{"formula": "A15 Nb3Si", "sg": "Pm-3n", "case": "-2.25% biaxial strain in the (001) plane, other dimensions held", "xc": "r2SCAN", "density of states within about 0.2 eV of the Fermi energy [states/eV per atom]": 1.128, "energy relative to the unstrained structure [meV/atom]": 24.70, "average in-plane normal stress (+ tensile, − compressive) [GPa]": -11.10}
{"formula": "FePt2Ni", "sg": "I4/mmm, No. 139", "xc": "PBEsol", "density of states within about 0.2 eV of the Fermi energy [states/eV per atom]": 1.023, "mean Fermi velocity ⟨vF⟩ [10⁵ m/s]": 3.003, "DOS spin polarization near EF [%]": -32.42, "largest atomic spin magnetic moment [μB]": 2.998}